| compound | symmetry | case | functional | result | measured |
|---|---|---|---|---|---|
| Mg14SiBi | Amm2 | - | PET-OMAD-S (machine-learned potential) | cell volume per atom 22.2 Å³/atom | - |
| β-antimony trioxide | - | - | SevenNet-0+D3(BJ) (machine-learned potential) | heat of formation -1.42 eV per atom | formation enthalpy -708.6 kJ/mol (valentinite, 298.15 K) |
| Sr3PbTi2O9 | P-3m1 | - | MACE-MPA-0 (machine-learned potential) | lowest optical phonon frequency at Γ (imaginary shown as negative) -107.9 cm^-1 | - |
| AlN | - | sheet, -1.6% biaxial strain in its plane | HSE06 hybrid DFT | computed direct band gap 4.911 eV | - |
| SrCaHfTiO6 | F-43m | - | PET-OMat-S (machine-learned potential) | cell volume per atom 13.0 Å³/atom | - |
| GeSiN2O | Cm | - | DFT (PBE) | computed direct band gap 4.015 eV | - |
| NaLiBi2O6 | R3 | - | HSE06@PBE | computed energy gap 2.63 eV | - |
| RuIrO4 | Cmmm | - | LAK | DOS within ~0.2 eV of E_F 0.431 states/eV per atom | - |